Calculated properties

Pd12Ag3Cu (P4/mmm, tetragonal) was studied in PBEsol, where its density of states within about 0.4 eV of the Fermi level equals 0.976 states/eV per atom.
Within PBEsol, chalcopyrite lithium gallium selenide is found to have an elastic constant C33 of 52.79 GPa, an elastic constant C44 of 25.45 GPa, a highest zone-centre vibration of the computed cell of 345.7 cm⁻¹, a median energy of the optical transitions of 5.280 eV, a Poisson's ratio (Hill average) of 0.317 and a longitudinal speed of sound in a polycrystal of 3.829 km/s.
Within HSE06, neutral V_S in Cd5S4Se (I-4, tetragonal) (30-atom supercell, elemental reference states) (remark: doubtful: it includes the strain energy of another functional's geometry) is found to have a defect formation energy of 2.9 eV.
Within rMS-RPBEl, the (110) Hf4ZrRh surface (P4/mmm, tetragonal) (thickness t = 6.8 Å) (remark: doubtful: it includes the strain energy of another functional's geometry) is found to have a surface energy of 1.7 J/m2.
the (001) strontium polonide surface (Fm-3m, cubic) (thickness t = 6.8 Å) was studied in v2-sregTM, where its electron affinity equals 2.6 eV.
Within r2SCAN, As_Si (site 5 of 7) in Si11C (Pmm2, orthorhombic) (on 1 of 44 sublattice sites) is found to have a substitution energy of 0.0 eV.
Within GW (G0W0@r2SCAN), a sheet of WSTe (Imm2) (1 layer) is found to have a calculated band gap of 2.1 eV.
the (001) MgAgCu surface (P4/nmm, tetragonal) (thickness t = 10.0 Å) was studied in r2SCAN+SOC, where its surface energy equals 1.1 J/m2.